With one-shot HSE06 on r2SCAN+rVV10 orbitals and geometries, we obtain for a free-standing ZrO₂ slab (parent phase: monoclinic P21/c, orientation: (100), cation layers: 6) (both in-plane lattice parameters strained by -3%, bare faces) (remark: not checked against measurements; the k-mesh can miss a band edge) a two-surface average ionization energy (IE) of 8.29 eV, an average electron affinity (EA) of the top and bottom surfaces of 2.85 eV and a computed energy gap (counting any surface states) of 5.43 eV.